Computed values

r2SCAN gives Hf4AuN2S (space group P-6m2) a bulk resistivity times mean free path along the axis where the product is largest of 36.7 ×10⁻¹⁶ Ω m². r2SCAN gives Sr4CN4 (space group Pnma) an electric field gradient V_zz at C of -3.86 ×10²¹ V/m² and an EFG asymmetry (C) of 0.00.